Calculated properties

We ran r2SCAN meta-GGA on Ba$_3$Co(CN)$_3$ (space group P6$_3$/m) and found that its density is 4.43 g/cm³, its energy above competing phases is -135 meV/atom and its cohesive energy is 5.54 eV/atom.
We ran r2SCAN meta-GGA on NbMoS3 (space group P6322) and found that its bulk modulus is 119 GPa.
We ran r2SCAN+U on BaSrCoUO$_6$ (space group P-1) and found that its bulk modulus is 123 GPa.
When the (0 0 1) surface plane of Sc$_2$Hf$_3$CN$_4$ (space group I4/mmm) is calculated with the study of adsorption in HSE06 (starting from r2SCAN's structures), the adsorption energy of H by HSE06 is 0.35 eV.
When the (1 1 0) surface plane of strontium tin oxide (Sr$_2$SnO) (space group Cmcm) is calculated with r2SCAN meta-GGA, the surface energy is 0.65 J/m2.
When Ca2BeN2 (space group I4/mmm) is calculated with r2SCAN meta-GGA, the volume is 14.4 Å³/atom.
We ran HSE06 hybrid DFT on BiAs2P7 (space group P21/c) and found that its net moment is 0.00 μB/atom.
We ran HSE06 hybrid DFT on TeSO$_6$ (space group C2/m) and found that its computed least direct gap is 2.60 eV and its computed band gap with spin-orbit coupling is 2.44 eV.